According to r²SCAN, V₃N₂ (No. 31) has a total magnetic moment per atom of 0.00 μB per atom.